First-principles data

rev-vdW-DF2 predicts that Cu₂PbSnS₅ (P3m1) has a cell parameter a of 3.712 Å, a lattice constant c of 14.64 Å, a ρ of 5.827 g cm⁻³, a mean nearest-neighbour (NN) spacing of 2.535 Å, a distance from tin to the closest atom in its first coordination shell of 2.586 Å and a distance from tin to the furthest atom in its first coordination sphere of 2.766 Å.

r2SCAN meta-GGA predicts that Ni4SiGe3 (Pm) (-1.6% biaxial strain in the (100) plane) has a cell parameter a of 5.367 Å, a length of lattice vector b of 3.342 Å, a lattice constant c of 5.670 Å, a ρ of 7.849 g cm⁻³, a mean nearest-neighbour (NN) spacing of 2.305 Å and a distance from silicon to the closest atom in its first coordination shell of 2.255 Å.